AgNiPt$_{2}$Si$_{4}$ (Pm), (001) in-plane biaxial strain of +3% by BLYP → calculated band gap 0.00 eV
Cu3Al5 (Pmmm) by hybrid DFT (HSE06) → calculated band gap 0.00 eV
CoCsH$_{6}$Hg (P312), P = 3 GPa by hybrid DFT (HSE06) → calculated band gap 2.90 eV
Al2Se3S2 (Cm), on the lattice of In2Se3S2 by r²SCAN+D3(BJ) → calculated band gap 1.47 eV
LuMg$_{2}$O$_{2}$P$_{2}$Y (P2/m) by hybrid DFT (HSE06) → calculated band gap 2.74 eV
LiSe8 (Cm) by hybrid DFT (HSE06) → calculated band gap 0.00 eV
Co$_{3}$Ni$_{2}$ (P$\bar{3}$m1) by DFT-LDA (remark: doubtful) → calculated band gap 0.00 eV
LaNiSb (P6$_{3}$/mmc) by hybrid DFT (HSE06) → calculated band gap 0.00 eV
AgHRaS (P4/nmm) by hybrid DFT (HSE06) → calculated band gap 2.40 eV
BeCd$_{5}$S$_{4}$Te$_{2}$ (P3m1) by WC → calculated band gap 0.00 eV
InLa$_{2}$O$_{6}$Sc (P2$_{1}$/c), P = 9 GPa by evGW0@r²SCAN → calculated band gap 6.60 eV
Sn4SSe2Te (R3m), on the lattice of Ge4SSe2Te by hybrid DFT (HSE06) → calculated band gap 0.00 eV
TiRh (P4/mmm), -3% uniaxial strain along [001] by HSE12s → calculated band gap 0.00 eV [lab value: unstrained TiRh (phase not stated): band gap 0 eV (a metal, no gap)]
Ti2GaC (R3m), +2% uniaxial strain along [1-100] by DFT (PBEsol) → calculated band gap 0.00 eV
CrMoN$_{4}$Ta$_{2}$ (P$\bar{6}$m2) by hybrid DFT (HSE06) → calculated band gap 0.00 eV
Al5PtNi2 (I4/mmm) by HISS → calculated band gap 0.00 eV